At the r2SCAN meta-GGA level, the stannite CZGSe(101) surface (a half-occupied layer of Zn termination above Se) shows a tensile surface stress averaged over directions of -0.3 N/m.
At the r2SCAN meta-GGA level, the Sn$_{2}$AlNb$_{5}$(100) surface [I4/mcm] (Nb termination above Sn) shows a tensile surface stress averaged over directions of 1.9 N/m.
According to r2SCAN meta-GGA, the (001) surface of LaCu [Pnma] (ending in LaCu over LaCu) has a tensile surface stress averaged over directions of 0.7 N/m.
According to r2SCAN meta-GGA, the Cu$_{2}$BaSb$_{2}$(001) surface [I4/mmm] (a half-occupied layer of Ba termination above Sb) has a tensile surface stress averaged over directions of 0.7 N/m.